C (space group Fd-3m), Be on C's site next to Mg on C's site, charge -1, spin 1/2, about Cs symmetry, nucleus: C with 4 C at 1.53 to 1.55 Å, 2.38 Å from the atom with the most spin, mean of 2 alike by DD-PBE0 on HSE06 geometries => A_iso(¹³C) 25.8 MHz, axial component b of the carbon-13 hyperfine tensor (A∥ = a + 2b) 4.56 MHz, Voronoi spin population of the atom 0.034 electrons